Crystal & Space group & Method & Result \\
\hline
La$_6$Ge$_2$AsS$_3$ & C2/m, no. 12 & r2SCAN+rVV10 & unscreened Drude plasma energy 2.76 eV; unscreened plasma energy (minimum over polarisation directions) 2.67 eV; first (lowest) plasmon energy 11.74 eV; solar energy absorption of an opaque layer 66 %; luminous transmittance of a 10 nm thick film 52 %; spectral width of the hyperbolic regime 0.00 eV \\
K$_2$MnCl$_5$ & I4mm, no. 107 & r2SCAN+U+rVV10 & volume 27.9 A^3/atom \\